cubic diamond (C), C_i center, charge -2, Cs symmetry, local vibrational mode: the 3rd highest of 3 found about its light atoms | RPBE at r2SCAN's lattice (remark: the structure may be metastable in r2SCAN) | harmonic wavenumber: 1455 cm-1
H abstraction step Rh(N,N′-dimethylacetamidinate)(CO)2* → Rh(CH3NC(CH3)NCH2)(CO)2* + H* on rhodium(111) at a CO precoverage of 7.6 nm⁻², 1.57 nm² cell, Me-amd: N,N'-dimethylacetamidinate | RPBE//rev-vdW-DF2 (remark: the reactant is unbound in this method, so this means little; the top lies below the separated reactants or products) | activation barrier from the adsorbed reactant: -0.22 eV
amorphous indium gallium zinc oxide with an atomic ratio of In:Ga:Zn = 3:1:1, In atom (neighbours O at 2.12, 2.17, 2.17, 2.20 and 2.36 Å; H at 1.93 Å; nearest metal In at 3.16 Å; 1.93 Å from the defect) at an O vacancy holding two H (charge +2; as one H on metal and a hydroxyl; the missing O was bonded to 3 In and 1 Zn; nearest metals In at 2.1 Å, In at 2.2 Å, Zn at 2.7 Å, In at 2.7 Å and Zn at 2.9 Å) | LAK ΔSCF on r2SCAN geometries (remark: not checked against measurements; a learned potential made the glass; without the cell's charged background, about 0.2 eV higher per unit of positive charge) | core-level In 3d binding-energy shift (relative to its element's mean in the defect-free film): 0.06 eV
NiAl [No. 221], atomic O adsorbate on the (110)-oriented surface, unreconstructed, with the step along [1-11], on the vicinal (5 4 -1) surface with terraces 10.5 Å wide, one O per 9.9 Å of step, with O at the step, bonded to 1 Al of the terrace, 1 Al of the step's foot and 1 Ni of the terrace | DFT (PBEsol) | height above the unrelaxed step edge: -0.90 Å | offset from the unrelaxed step edge towards the lower terrace: 2.88 Å | shortest O-Al distance: 1.79 Å
surface reaction CHCHCHCC_ads → CHCHCC_ads + CH_ads on Ni2Al3(10-11), Al termination | harmonic transition-state theory on r2SCAN+rVV10//rev-vdW-DF2 (remark: the same calculation in rev-vdW-DF2 missed its lab check on barriers) | log10 of the forward rate constant in s⁻¹ (200 °C): -2.5 | log10 of the forward rate constant in s⁻¹ (300 °C): 0.3 | log10 of the forward rate constant in s⁻¹ (400 °C): 2.2 | log10 of the backward rate constant in s⁻¹ (300 °C, per site at unit coverages): -6.7
clean Pt(111), O atom (in C5MoO5; bonded to C; O-C 1.13 Å) of reacted Mo(CO)6 (split into C5MoO5 (on Pt) and CO (on Pt)), at a coverage of 0.94/nm² | PBEsol ΔSCF on r2SCAN+rVV10 geometries (remark: not checked against measurements; other products may be lower; a charge-transfer final state, so the main line may lie higher) | core-level O 1s binding-energy shift (relative to O bonded to C in gaseous hexacarbonylmolybdenum, after adding the adsorbate-free surface's work function): -1.34 eV
unsupported 5-cation-layer ZrO2 (001) slab cleaved from the tetragonal P42/nmc phase, indexing cell: 3.6 × 3.6 × 5.2 Å, adsorbates: none | PBEsol on r2SCAN+rVV10 geometries (remark: not checked against measurements; it may have no barrier to the lower form; only metastable) | surface energy (mean of both faces): 1.35 J/m² | energy relative to the bulk monoclinic (P21/c) phase: 513.4 meV per cation | magnitude of the difference between its faces' vacuum levels: 0.01 eV
Si-site Ga near the a-SiO2/a-InGaZnO4 interface, interface 2, depth 5.7 Å into a-SiO2, 4 oxygen neighbors | DFT (r2SCAN) (remark: one site in one model; involves a charge at which the stack's own anions bond to each other; the same calculation in HSE06 missed its lab check) | effective correlation energy U (charge 0): -0.10 eV
Mn in place of one Cu atom 5.4 Å below the Cu(100) surface | RPBE on rescaled rev-vdW-DF2 geometries (remark: the same calculation in rev-vdW-DF2 missed its lab check on pure metals) | substitution energy (Mn taken from a free Mn atom, Cu returned to solid Cu): -2.96 eV
fifth intermediate in the aqueous cleavage of the Si-O bond of Si(OSiH3)F2-OSiH3 (a cluster model of SiO2) by OH⁻, 6 further explicit waters, etchant at 1 mol/L, associative path; at this point: adduct | B3LYP-D4/C-PCM | Si-O distance (bond to the leaving group): 1.913 Å
clean Ni(111), ordered monolayer of the sulfonic acid C12H26O3S (R-SO3H → RSO3* + ½ H2, R = dodecyl), 1-molecule cell, 4.81 molecules/nm² | optB88-vdW on rev-vdW-DF2 geometries (remark: this kind of calculation missed its lab check; such changes were mostly too negative; noisy by about 0.05 eV) | change in work function on coating: -0.47 eV
Ru(0001), with a quarter layer of O in hcp hollows (2×2), I atom (bonded to H, and to Ru of the surface) of intact adsorbed HI, coverage 0.99 per nm² | r2SCAN ΔSCF on r2SCAN+rVV10 geometries (remark: not checked against measurements; at best metastable, as a reacted form is lower) | core-level I 3d5/2 binding-energy shift (relative to I bonded to H in gaseous HI, after adding the adsorbate-free surface's work function): -1.59 eV | initial-state part of the I 3d5/2 shift (relative to I bonded to H in gaseous HI, after adding the adsorbate-free surface's work function): 1.66 eV | final-state (screening) part of the I 3d5/2 shift (relative to I bonded to H in gaseous HI, after adding the adsorbate-free surface's work function): -3.25 eV